Relaxed structures from a DFT study of Al on In's site at the In core of the 30° Shockley partial in InP (F-43m)

They can include metastable forms and reference structures, such as a clean host or a free molecule. Learned potentials proposed many of the starting structures, and made any amorphous part.

The defect in the dipole's cell (AlIn287P288, charge +1, net moment 1 μB), relaxed in r2SCAN:
576
Lattice="22.3452 -20.4671 0.9988 21.172 20.4671 -0.9253 0 0 16.707" pbc="T T T"
P 13.005 9.792 -0.404
In 27.547 7.225 -0.256
P 27.514 9.778 -0.255
In 15.433 10.633 -0.275
In 29.915 10.627 -0.332
P 15.465 13.197 -0.251
P 17.894 6.391 -0.226
P 25.144 6.376 -0.192
In 20.313 7.23 -0.191
P 20.284 9.785 -0.207
In 22.697 10.631 -0.203
P 22.698 13.187 -0.164
In 17.891 14.043 -0.174
In 25.105 14.037 -0.199
P 22.826 2.972 -0.101
In 25.233 3.823 -0.123
P 17.963 16.603 -0.082
P 25.129 16.592 -0.115
In 20.389 17.471 -0.058
In 15.86 0.444 0.036
In 22.946 0.419 0.03
P 13.522 -0.479 0.141
In 20.704 -2.98 0.173
In 27.998 -2.983 0.238
In 13.549 -3.034 0.295
P 30.526 -7.227 0.395
P 32.965 -3.739 0.374
In 11.177 -6.569 0.486
In 32.945 -6.327 0.487
P 11.227 -4.053 0.496
P 8.741 -7.296 0.625
In 6.347 -3.008 0.739
In 35.402 -2.944 0.841
P 6.392 -0.444 0.873
In 4.059 0.47 0.993
P 42.957 -0.437 1.099
In 40.567 0.432 1.163
P 4.405 3.005 1.245
P 35.631 -0.389 1.268
In 6.858 3.834 1.306
P 6.92 6.391 1.422
In 35.921 3.92 1.533
P 9.975 -0.638 1.632
P 35.969 6.458 1.556
In 9.359 7.206 1.619
P 11.892 2.923 1.719
In 31.155 7.258 1.725
P 31.138 9.806 1.743
In 11.794 10.67 1.666
P 33.476 3.223 1.839
In 14.303 3.828 1.846
P 14.244 6.385 1.765
P 28.76 6.398 1.829
P 16.652 9.79 1.824
In 26.309 10.63 1.839
In 28.85 3.847 1.903
P 21.524 6.38 1.905
In 16.668 7.231 1.853
In 23.934 7.227 1.894
P 23.902 9.782 1.883
In 19.073 10.634 1.88
P 19.091 13.194 1.918
P 26.305 13.184 1.875
In 21.507 14.046 1.934
P 31.305 -0.44 2.049
P 19.187 2.979 1.956
P 26.456 2.978 1.972
In 21.599 3.825 1.971
P 21.566 16.604 2.027
In 23.977 17.47 2
P 24.186 -0.435 2.116
In 12.244 0.412 2.144
In 19.348 0.43 2.136
In 26.582 0.426 2.081
In 21.939 -16.613 2.247
P 16.948 -0.425 2.187
In 33.526 0.718 2.163
P 19.529 -17.477 2.293
P 22.006 -14.056 2.334
In 24.423 -13.206 2.341
In 21.997 -6.387 2.342
P 21.933 -3.831 2.266
In 17.102 -2.978 2.301
In 24.346 -2.987 2.275
In 17.206 -13.181 2.395
P 17.201 -10.631 2.426
P 24.446 -10.646 2.373
In 19.611 -9.786 2.376
In 26.867 -9.802 2.419
P 19.585 -7.232 2.359
P 26.859 -7.241 2.388
In 14.751 -6.404 2.448
P 14.709 -3.847 2.41
P 29.239 -3.828 2.363
In 31.662 -2.969 2.415
In 29.28 -6.393 2.464
In 9.962 -3.103 2.478
P 31.726 -10.684 2.564
In 12.373 -9.821 2.567
P 12.356 -7.272 2.61
P 34.162 -7.218 2.602
In 7.534 -6.439 2.717
In 36.596 -6.399 2.824
P 7.56 -3.887 2.777
In 7.824 0.43 2.804
P 36.653 -3.831 2.912
In 39.105 -3.01 3.012
P 2.971 -0.437 3.101
P 39.359 -0.457 3.232
In 0.584 0.439 3.16
In 36.994 0.419 3.323
P 8.134 2.93 3.378
P 37.11 2.985 3.565
In 10.592 3.726 3.747
P 10.584 6.311 3.73
In 34.743 7.24 3.663
Al 32.348 3.993 3.813
P 32.339 6.36 3.795
In 13 7.214 3.836
P 13.005 9.789 3.774
In 29.926 10.653 3.831
In 27.549 7.245 3.919
P 27.523 9.797 3.919
In 15.429 10.64 3.902
P 15.453 13.207 3.926
P 15.528 2.973 3.972
P 30.155 3.05 3.964
In 17.955 3.821 4.029
In 25.221 3.829 4.041
P 17.887 6.378 3.953
P 25.149 6.383 3.98
In 20.306 7.225 3.988
P 20.285 9.783 3.97
In 22.699 10.635 3.975
P 22.714 13.195 4.012
In 17.881 14.043 4.008
In 25.124 14.053 3.978
In 30.122 0.469 4.132
P 22.821 2.974 4.067
P 17.942 16.603 4.107
P 25.19 16.615 4.06
In 20.365 17.465 4.123
P 20.585 -0.436 4.21
P 27.757 -0.426 4.207
In 15.661 0.428 4.238
In 22.977 0.422 4.193
P 23.127 -17.471 4.335
In 25.55 -16.61 4.341
In 20.719 -2.988 4.348
In 18.337 -16.61 4.391
P 25.627 -14.053 4.435
In 20.802 -13.198 4.428
P 23.213 -7.233 4.437
In 18.372 -6.397 4.45
P 18.317 -3.842 4.381
P 25.577 -3.831 4.383
In 27.996 -2.977 4.426
P 13.222 -0.434 4.37
P 18.392 -14.052 4.471
In 28.052 -13.209 4.502
P 20.815 -10.64 4.462
P 28.089 -10.646 4.519
In 15.988 -9.811 4.525
In 23.231 -9.792 4.458
P 15.969 -7.257 4.519
In 25.632 -6.391 4.465
In 13.475 -2.985 4.476
P 13.586 -10.681 4.621
In 30.516 -9.8 4.632
P 30.529 -7.224 4.572
P 32.982 -3.745 4.557
In 11.114 -6.359 4.671
In 32.95 -6.334 4.666
P 11.058 -3.768 4.689
P 8.734 -7.262 4.796
In 6.435 -3 4.907
In 35.436 -2.98 5.005
P 6.736 -0.44 4.998
In 4.291 0.429 5.136
P 42.873 -0.441 5.288
In 33.538 0.709 5.296
P 35.771 -0.442 5.414
In 40.489 0.437 5.364
P 4.443 2.983 5.412
In 6.882 3.817 5.464
P 6.931 6.38 5.585
P 33.49 3.205 5.732
In 35.934 3.918 5.65
P 35.973 6.457 5.738
In 9.363 7.206 5.788
In 11.794 10.67 5.843
P 11.841 2.889 5.927
P 14.23 6.362 5.947
In 31.148 7.266 5.879
P 31.135 9.811 5.9
In 14.274 3.797 6.035
In 28.834 3.852 6.023
P 28.754 6.402 6.002
In 16.657 7.22 6.028
P 16.648 9.782 5.997
In 26.308 10.624 6.017
P 19.194 2.978 6.129
P 26.442 2.978 6.125
In 21.605 3.824 6.147
P 21.527 6.378 6.081
In 23.936 7.225 6.069
P 23.901 9.779 6.06
In 19.07 10.629 6.055
P 19.093 13.189 6.089
P 26.298 13.177 6.059
In 21.509 14.046 6.106
P 31.436 -0.39 6.2
P 21.572 16.605 6.191
In 23.983 17.479 6.157
P 16.97 -0.435 6.283
P 24.155 -0.44 6.305
In 19.364 0.428 6.271
In 26.541 0.426 6.281
In 21.923 -16.61 6.429
P 19.509 -17.474 6.474
P 21.999 -14.053 6.512
In 24.415 -13.196 6.52
P 24.445 -10.638 6.549
P 19.581 -7.232 6.543
In 21.993 -6.39 6.522
P 14.71 -3.857 6.534
P 21.928 -3.835 6.451
P 29.258 -3.811 6.539
In 17.101 -2.987 6.456
In 24.34 -2.991 6.456
In 17.207 -13.179 6.571
P 17.2 -10.629 6.61
In 19.61 -9.787 6.556
In 26.868 -9.795 6.599
P 26.865 -7.233 6.565
In 14.757 -6.412 6.604
In 29.289 -6.38 6.642
In 31.682 -2.932 6.588
In 12.104 0.404 6.565
P 31.728 -10.685 6.738
In 12.373 -9.827 6.699
P 12.359 -7.28 6.697
P 34.16 -7.22 6.783
In 7.528 -6.454 6.906
In 9.927 -3.102 6.917
In 36.591 -6.393 7.011
P 7.528 -3.907 6.998
P 36.637 -3.827 7.114
In 39.082 -2.991 7.199
P 2.999 -0.426 7.188
In 7.68 0.447 7.231
In 0.603 0.439 7.275
P 39.27 -0.432 7.437
In 36.881 0.471 7.579
P 8.089 2.966 7.581
P 9.932 -0.628 7.743
P 37.06 3.021 7.739
In 34.762 7.292 7.843
In 10.56 3.745 7.944
In 32.352 3.915 7.935
P 10.574 6.325 7.909
P 32.355 6.462 7.958
In 12.996 7.217 8.013
P 13.005 9.791 7.951
In 29.915 10.626 8.003
P 15.558 2.978 8.145
P 29.996 3.007 8.13
P 17.895 6.392 8.128
In 27.546 7.224 8.103
P 20.284 9.785 8.147
P 27.515 9.777 8.097
In 15.432 10.637 8.076
P 15.462 13.202 8.099
P 22.824 2.971 8.245
In 17.971 3.839 8.2
In 25.231 3.822 8.216
P 25.144 6.376 8.159
In 20.314 7.23 8.164
In 22.697 10.63 8.153
P 22.698 13.187 8.191
In 17.889 14.046 8.178
In 25.105 14.037 8.156
P 25.129 16.592 8.239
In 30.16 0.466 8.25
P 17.959 16.606 8.269
In 20.384 17.473 8.293
P 20.539 -0.429 8.396
P 27.779 -0.436 8.353
In 15.861 0.444 8.39
In 22.943 0.418 8.382
P 23.133 -17.473 8.501
In 25.558 -16.613 8.5
In 20.703 -2.981 8.526
P 13.523 -0.479 8.495
In 18.307 -16.611 8.57
P 18.386 -14.054 8.65
P 25.629 -14.056 8.6
In 20.796 -13.202 8.608
P 20.815 -10.645 8.639
In 23.229 -9.797 8.637
P 23.213 -7.239 8.613
In 18.364 -6.385 8.629
In 25.631 -6.396 8.641
P 18.296 -3.829 8.56
P 25.575 -3.838 8.557
In 13.549 -3.034 8.647
In 27.992 -2.982 8.599
In 28.059 -13.222 8.669
P 28.089 -10.656 8.693
In 15.985 -9.788 8.705
P 15.955 -7.233 8.7
P 30.526 -7.229 8.749
P 32.975 -3.745 8.734
P 13.575 -10.623 8.799
In 30.515 -9.805 8.807
In 11.177 -6.569 8.837
In 32.945 -6.33 8.843
P 11.227 -4.053 8.848
P 8.741 -7.297 8.969
In 6.347 -3.008 9.093
In 35.414 -2.928 9.201
P 6.391 -0.444 9.227
In 4.057 0.469 9.347
P 42.939 -0.433 9.444
In 40.542 0.431 9.505
P 35.606 -0.391 9.618
P 4.403 3.004 9.6
In 6.857 3.833 9.661
P 6.919 6.39 9.776
In 35.917 3.898 9.871
P 35.969 6.445 9.911
P 9.975 -0.638 9.986
P 33.513 3.129 10.027
In 9.358 7.205 9.973
In 11.793 10.671 10.021
P 11.893 2.923 10.073
P 14.244 6.386 10.119
In 31.146 7.286 10.059
P 31.134 9.83 10.084
In 14.304 3.828 10.2
In 28.824 3.833 10.25
P 28.763 6.389 10.183
In 16.668 7.233 10.206
In 23.937 7.224 10.25
P 16.652 9.793 10.176
P 23.905 9.78 10.237
In 19.073 10.636 10.234
In 26.313 10.628 10.194
P 26.306 13.183 10.229
P 19.191 2.979 10.309
P 26.431 2.97 10.315
In 21.605 3.824 10.324
P 21.526 6.379 10.259
P 19.089 13.196 10.27
In 21.505 14.048 10.288
P 31.266 -0.455 10.351
In 26.573 0.417 10.437
P 21.562 16.607 10.379
In 23.974 17.471 10.353
P 16.951 -0.423 10.54
P 24.176 -0.441 10.47
In 12.245 0.411 10.497
In 19.352 0.43 10.492
P 19.507 -17.478 10.639
In 21.922 -16.617 10.598
P 21.928 -3.835 10.619
In 24.34 -2.992 10.628
P 22 -14.06 10.687
In 17.201 -13.185 10.75
In 24.418 -13.211 10.694
P 24.441 -10.651 10.726
In 19.61 -9.789 10.729
P 19.583 -7.234 10.712
P 26.853 -7.249 10.741
In 21.994 -6.39 10.694
P 29.229 -3.842 10.717
In 17.104 -2.976 10.654
In 33.505 0.668 10.683
P 17.201 -10.633 10.779
In 26.863 -9.809 10.772
In 14.753 -6.4 10.801
In 29.274 -6.401 10.818
P 14.71 -3.844 10.762
In 9.963 -3.104 10.831
In 31.646 -2.959 10.757
P 31.725 -10.685 10.917
In 12.376 -9.814 10.92
P 12.357 -7.266 10.963
P 34.161 -7.219 10.958
In 7.537 -6.444 11.067
P 7.561 -3.891 11.129
In 36.595 -6.399 11.179
In 7.823 0.429 11.158
P 36.656 -3.837 11.268
In 39.103 -3.007 11.367
P 2.962 -0.436 11.451
In 0.572 0.438 11.507
P 39.362 -0.456 11.584
In 36.977 0.382 11.688
P 8.134 2.929 11.732
P 37.089 2.964 11.92
In 34.774 7.278 12.016
In 10.592 3.726 12.1
P 10.583 6.31 12.083
P 13.004 9.789 12.128
In 32.377 3.986 12.166
P 32.349 6.512 12.15
In 13 7.214 12.19
In 29.928 10.655 12.187
P 15.53 2.974 12.325
P 30.038 2.966 12.322
P 17.888 6.379 12.306
P 25.154 6.38 12.336
In 20.308 7.225 12.341
In 27.557 7.239 12.275
P 20.286 9.784 12.322
P 27.526 9.793 12.274
In 15.429 10.639 12.256
In 22.701 10.635 12.328
P 15.453 13.205 12.281
In 25.125 14.053 12.331
P 22.822 2.972 12.423
In 17.959 3.821 12.383
In 25.223 3.824 12.399
P 22.715 13.195 12.364
In 17.879 14.044 12.362
P 25.189 16.615 12.412
In 30.119 0.39 12.479
P 17.94 16.603 12.462
In 20.363 17.467 12.477
P 27.734 -0.454 12.562
P 20.589 -0.433 12.567
In 15.663 0.429 12.591
In 22.984 0.421 12.553
P 23.116 -17.471 12.686
In 18.311 -16.621 12.745
In 25.542 -16.612 12.693
P 18.32 -3.836 12.735
P 25.562 -3.847 12.735
In 20.721 -2.985 12.703
P 13.223 -0.433 12.723
P 18.387 -14.061 12.824
P 25.624 -14.055 12.787
In 20.796 -13.205 12.782
P 20.811 -10.646 12.816
In 23.226 -9.799 12.811
P 23.206 -7.242 12.791
In 18.379 -6.39 12.804
In 25.625 -6.403 12.818
In 13.476 -2.983 12.83
In 27.978 -2.998 12.778
In 28.05 -13.21 12.855
P 28.088 -10.647 12.872
In 16.003 -9.792 12.879
P 15.976 -7.242 12.872
P 30.53 -7.225 12.924
P 32.987 -3.731 12.901
P 13.603 -10.65 12.975
In 30.516 -9.8 12.985
In 11.115 -6.357 13.024
In 32.949 -6.318 13.016
P 11.059 -3.766 13.042
P 8.735 -7.26 13.15
In 6.435 -3.003 13.26
P 6.733 -0.442 13.35
In 35.453 -2.973 13.368
In 4.287 0.428 13.487
In 33.592 0.662 13.494
P 42.875 -0.44 13.642
In 40.489 0.434 13.717
P 35.834 -0.468 13.822
P 4.44 2.983 13.763
In 6.88 3.817 13.816
P 6.931 6.38 13.939
In 35.949 3.907 14.026
P 35.979 6.451 14.091
In 9.362 7.206 14.141
P 33.564 3.107 14.24
In 11.793 10.674 14.195
P 11.842 2.888 14.28
P 14.23 6.362 14.3
In 31.143 7.293 14.258
P 31.132 9.835 14.269
In 14.275 3.797 14.388
In 28.821 3.835 14.39
P 21.528 6.379 14.434
P 28.761 6.391 14.358
In 16.657 7.219 14.381
In 23.938 7.223 14.422
P 16.648 9.781 14.35
P 23.903 9.778 14.413
In 19.07 10.628 14.408
In 26.311 10.623 14.37
P 19.093 13.188 14.442
P 26.299 13.177 14.411
P 19.197 2.98 14.485
P 26.429 2.971 14.494
In 21.61 3.824 14.504
In 21.509 14.046 14.458
P 21.572 16.605 14.544
In 23.983 17.479 14.51
P 16.971 -0.433 14.637
P 31.478 -0.381 14.554
In 19.366 0.429 14.626
In 26.556 0.418 14.643
P 24.165 -0.442 14.667
P 19.498 -17.475 14.829
In 21.913 -16.612 14.782
P 21.927 -3.835 14.806
In 17.103 -2.984 14.81
In 24.339 -2.993 14.81
P 21.997 -14.055 14.865
In 17.21 -13.18 14.925
In 24.412 -13.198 14.873
P 24.444 -10.641 14.903
In 19.613 -9.787 14.91
P 19.582 -7.232 14.897
P 26.864 -7.236 14.918
In 21.994 -6.39 14.876
P 14.711 -3.853 14.889
P 29.257 -3.818 14.887
In 31.674 -2.911 14.923
In 12.103 0.404 14.919
P 17.204 -10.629 14.964
In 26.866 -9.798 14.952
In 14.759 -6.407 14.959
In 29.287 -6.383 14.992
P 31.727 -10.685 15.091
In 12.376 -9.819 15.054
P 12.36 -7.272 15.052
P 34.159 -7.216 15.133
In 7.53 -6.458 15.263
In 9.927 -3.102 15.271
In 36.593 -6.401 15.369
P 7.529 -3.909 15.352
P 36.644 -3.839 15.476
P 3.001 -0.426 15.542
In 39.085 -2.991 15.556
In 0.606 0.439 15.629
In 7.679 0.446 15.583
P 39.306 -0.437 15.812
In 36.926 0.473 15.926
P 8.088 2.966 15.933
P 9.931 -0.629 16.096
P 37.076 3.022 16.125
In 34.765 7.294 16.187
In 10.56 3.745 16.296
In 32.372 3.909 16.344
P 10.574 6.325 16.262
P 32.362 6.458 16.324
In 12.995 7.218 16.366
P 15.557 2.978 16.498
P 30.011 3.005 16.496
In 30.201 0.464 16.59
In 17.97 3.839 16.553
P 27.813 -0.433 16.721
P 20.541 -0.428 16.751
P 23.134 -17.472 16.851
In 18.319 -16.609 16.939
In 25.559 -16.613 16.851
P 18.297 -3.828 16.915
P 25.58 -3.835 16.911
P 18.391 -14.052 17.005
P 25.63 -14.056 16.953
In 20.801 -13.2 16.963
In 28.059 -13.221 17.022
P 28.09 -10.655 17.047
P 20.818 -10.642 16.994
In 23.232 -9.794 16.991
P 23.216 -7.236 16.968
In 18.365 -6.384 16.982
In 25.634 -6.393 16.994
In 15.987 -9.787 17.056
P 15.956 -7.232 17.054
P 13.576 -10.621 17.152
In 30.516 -9.803 17.161
